monoclinic ScGa2AlN4 (P2/m) / r²SCAN / electron effective mass: 0.30 m_e